{"formula": "otherwise uncovered (110) surface of GaAs", "case": "reaction SH* → S* + H* (decomposition of an adsorbed fragment; the group's H moves to a surface As atom that is bonded to its site) at two bonded surface atoms (Ga-SH and As-H), periodic surface cell, 1.35 nm²", "xc": "r²SCAN+rVV10", "transition-state Bader charge of the reacting Ga atom [e]": 0.94, "transition-state Bader charge of the reacting S atom [e]": -0.80, "transition-state Bader charge of the reacting H atom [e]": -0.01}